Calculated properties

Q: What does r²SCAN with semicore states give for a Ga atom (bonded to 4 O at 1.83 to 1.91 Å) (the higher in coupling of 2 such) in amorphous form of Ga2O3 (defect-free, melt-quenched sample 5) (remark: such values missed their lab check; a learned potential made the glass)?
A: The nuclear quadrupole coupling constant C_Q of ⁷¹Ga is 17.1 MHz.

Task: estimate the HSE06 on r²SCAN geometries result for a Ga atom (bonded to 4 O; 3.61 Å from the defect) at an O vacancy with one H 3.9 Å away (charge -1; as H on metal; the missing O was bonded to 2 Ga and 2 Zn; the metals nearest to the vacant site are Ga at 1.4 Å, Ga at 1.7 Å, Ga at 2.1 Å, Ga at 3.0 Å and Ga at 3.6 Å) in amorphous GaZnO_x (Ga/Zn = 5/1) (remark: such values missed their lab check; a learned potential made the glass; metals trap two of the electrons; the sign means little, as η is near 1).
Answer: nuclear quadrupole coupling constant C_Q of ⁷¹Ga -7.5 MHz